DFT results

KCdAs (space group P4/nmm) / SevenNet-0 (machine-learned potential) / formation energy: -0.5 eV/atom